Formula, System, Functional, Remark, Result
PtCoO2–AlN(0001) interface, -, r2SCAN with HSE06 band edges, this method failed its lab check, n-type barrier height 3.28 eV; p-type barrier height 2.33 eV
tetragonal Hf5Te4(110)/rhombohedral KLaO2(10-14) Schottky contact, -, r2SCAN+rVV10 with HSE06 band edges, this method failed a lab check: a barrier's change between two metals on one substrate, n-type barrier height 0.43 eV; p-type barrier height 4.70 eV
"hydrogen interstitial at the interface between CoSi2(001) and Si(001), sevenfold structure", 1.69×10¹⁴ per cm², r²SCAN, an idealized interface; this method failed its lab check, electron Schottky barrier height 0.49 eV; p-type SBH 0.28 eV
cubic YPd3(110)/rhombohedral LiRhO2(10-14) Schottky contact, -, r2SCAN+rVV10 with HSE06 band edges, this method failed a lab check: a barrier's change between two metals on one substrate, n-type barrier height 2.00 eV; p-type barrier height 1.38 eV
Ta0.6Ho0.4O2.1 on a 4H-SiC substrate, -, r2SCAN with hybrid band edges, a learned potential made the glass; this method failed a lab check: barrier for electrons; 4f levels left out, conduction band offset (Ta0.6Ho0.4O2.1 minus 4H-SiC) 0.352 eV
Sc3Si5–diamond(110) interface, -, r2SCAN with HSE06 band edges, this method failed its lab check, n-type barrier height 4.27 eV; p-type barrier height 1.02 eV
HfSiO4(101)–Ir(111) interface, -, r2SCAN+rVV10 with HSE06 band edges, -, n-type barrier height 4.69 eV
ReO3–GaN(10-10) interface, -, r2SCAN with HSE06 band edges, this method failed its lab check, n-type barrier height 0.43 eV; p-type barrier height 2.72 eV
Pb(111)–antimonene monolayer interface, -, r2SCAN+rVV10 with HSE06 band edges, "this method failed a lab check: a barrier's change between two contacts, against spectra", n-type barrier height 0.66 eV; p-type barrier height 0.809 eV
cubic LaRu2(100)/tetragonal Ba2HfS4(001) Schottky contact, -, r2SCAN+rVV10 with HSE06 band edges, this method failed a lab check: a barrier's change between two metals on one substrate, n-type barrier height -0.71 eV; p-type barrier height 2.34 eV
V5Si3–Ga2AsSb(110) interface, -, r2SCAN with HSE06 band edges, this method failed its lab check, n-type barrier height 0.02 eV; p-type barrier height 0.39 eV
WC-type MoP(10-11)/orthorhombic Ag2GeO3(011) Schottky contact, -, r2SCAN+rVV10 with HSE06 band edges, this method failed a lab check: a barrier's change between two metals on one substrate, n-type barrier height -0.23 eV; p-type barrier height 1.47 eV
W2B–Ge(111) interface, -, r2SCAN with HSE06 band edges, this method failed its lab check, n-type barrier height 0.59 eV; p-type barrier height 0.06 eV
TiGe2–6H-SiC(000-1) interface, -, r2SCAN with HSE06 band edges, this method failed its lab check, n-type barrier height 1.05 eV; p-type barrier height 1.86 eV
TiIr3 on CdTe(110), -, r2SCAN with HSE06 band edges, this method failed its lab check, n-type barrier height 0.18 eV; p-type barrier height 1.06 eV
L21 Co2FeAl(111)/cubic BaSe(100) Schottky contact, -, r2SCAN+rVV10 with HSE06 band edges, this method failed a lab check: a barrier's change between two metals on one substrate, n-type barrier height 0.21 eV; p-type barrier height 2.46 eV
ScCu–F-terminated diamond(001) interface, -, r2SCAN with HSE06 band edges, this method failed its lab check, n-type barrier height 0.41 eV; p-type barrier height 4.88 eV
orthorhombic TiGe2(111)/tetragonal PrOI(001) Schottky contact, -, r2SCAN+rVV10 with HSE06 band edges, this method failed a lab check: a barrier's change between two metals on one substrate; 4f levels left out, n-type barrier height 1.82 eV; p-type barrier height 2.50 eV
Pd(001)/GaAs(001) contact with an interfacial H interstitial, 1.56×10¹⁴ per cm², HSE06, an idealized interface; the same calculation in r2SCAN failed its lab check on Si and Ge, electron Schottky barrier height 0.79 eV; p-type SBH 0.56 eV
cubic Sr3SnO(100)/cubic Sc4C3(100) Schottky contact, -, r2SCAN+rVV10 with HSE06 band edges, this method failed a lab check: a barrier's change between two metals on one substrate, n-type barrier height 0.72 eV; p-type barrier height 0.25 eV
Ag3In–3C-SiC(110) interface, -, r2SCAN with HSE06 band edges, this method failed its lab check, n-type barrier height 0.80 eV; p-type barrier height 1.42 eV
HfRh–6H-SiC(000-1) interface, -, r2SCAN with HSE06 band edges, this method failed its lab check, n-type barrier height 1.88 eV; p-type barrier height 1.03 eV
Cu(001) on YF3(010) (β-YF3 structure), -, r2SCAN+rVV10 with HSE06 band edges, -, n-type barrier height 3.64 eV
ScZn–ZnO(0001) interface, -, r2SCAN with HSE06 band edges, this method failed its lab check, n-type barrier height 0.23 eV; p-type barrier height 2.27 eV
Nb(110)–MoSSe monolayer (Se side down) interface, -, r2SCAN+rVV10 with HSE06 band edges, "this method failed a lab check: a barrier's change between two contacts, against spectra", n-type barrier height 0.877 eV; p-type barrier height 1.07 eV
fcc Ni(100)/cubic CsH(100) Schottky contact, -, r2SCAN+rVV10 with HSE06 band edges, this method failed a lab check: a barrier's change between two metals on one substrate, n-type barrier height 0.11 eV; p-type barrier height 3.11 eV
TiC on InGaP2(110), -, r2SCAN with HSE06 band edges, this method failed a lab check: a barrier's change between two contacts on one III–V crystal; this method failed a lab check: a barrier's change between two nitrides or other such compounds on Si or Ge, n-type barrier height 0.78 eV; p-type barrier height 0.96 eV
Pm-3m YAg(110) on R-3m SrZrN2(10-14), -, r2SCAN+rVV10 with HSE06 band edges, this method failed a lab check: a barrier's change between two metals on one substrate, n-type barrier height -0.32 eV; p-type barrier height 1.46 eV
Tm–InGaP2(110) interface, -, r2SCAN with HSE06 band edges, this method failed a lab check: a barrier's change between two contacts on one III–V crystal; this method failed a lab check: a barrier's change between two nitrides or other such compounds on Si or Ge; 4f levels left out, n-type barrier height 0.70 eV; p-type barrier height 1.04 eV
Zn on InP(110), -, r2SCAN with HSE06 band edges, this method failed a lab check: a barrier's change between two contacts on one III–V crystal; this method failed a lab check: a barrier's change between two nitrides or other such compounds on Si or Ge, n-type barrier height 0.33 eV; p-type barrier height 1.01 eV
CaAg–Ge(001) interface, -, r2SCAN with HSE06 band edges, this method failed its lab check, n-type barrier height 0.28 eV; p-type barrier height 0.37 eV
La3In–H-terminated diamond(111) interface, -, r2SCAN with HSE06 band edges, this method failed its lab check, n-type barrier height 3.70 eV; p-type barrier height 1.60 eV